DFT results

When Au3In [Pm-3m, no. 221] is calculated with M06-SX, the near-Fermi-level density of states (DOS, window half-width ≈ 0.2 eV) is 0.237 states/eV per atom and the average Fermi velocity is 16.00 10⁵ m/s.
We ran LAK on CaIrCu [Imma] (on the lattice of CaIrPd) and found that its near-Fermi-level density of states (DOS, window half-width ≈ 0.2 eV) is 0.676 states/eV per atom.
We ran AM05 on In2BNP2 [Cm, no. 8] and found that its near-Fermi-level density of states (DOS, window half-width ≈ 0.2 eV) is 0.050 states/eV per atom.
We ran rev-vdW-DF2 on Ca2AuMg [P4/mmm] and found that its near-Fermi-level density of states (DOS, window half-width ≈ 0.2 eV) is 0.764 states/eV per atom and its average Fermi velocity is 5.270 10⁵ m/s.
We ran MS-PBEl on Mg2ZrTaN4 [P2/m, no. 10] and found that its near-Fermi-level density of states (DOS, window half-width ≈ 0.2 eV) is 0.197 states/eV per atom.
We ran PBEsol+U on DyRh2PtB [P4/mmm, no. 123] and found that its near-Fermi-level density of states (DOS, window half-width ≈ 0.2 eV) is 0.056 states/eV per atom, its degree of spin polarisation around EF is -0.95 % and its largest local spin magnetic moment μ_spin is 4.973 μB.
We ran v2-sregTM on PbSi3Ge4 [R3m, no. 160] (ε_biax = -2.25% in the (0001) plane, all other strains zero) and found that its near-Fermi-level density of states (DOS, window half-width ≈ 0.2 eV) is 0.164 states/eV per atom.
We ran rSCAN on TiTaPtAl5 [P4/mmm, no. 123] and found that its near-Fermi-level density of states (DOS, window half-width ≈ 0.2 eV) is 0.689 states/eV per atom.